Computed values

crystal  system  theory  remark  Hirshfeld partial charge on tellurium [e]  Hirshfeld charge on the NEt2 ligand [e]  charge on the hydroxy group from Hirshfeld population analysis [e]  Hirshfeld Nα − Nβ for the Te atom  Hirshfeld spin on the diethylamide ligand  Hirshfeld spin population of the OH ligand
gaseous Te(NEt2)(OH)⁺  doublet, cation of: (diethylamido)(hydroxo)tellurium  ωB97X-D3(BJ)  the ion is at best metastable  0.64  0.40  -0.04  0.44  0.53  0.03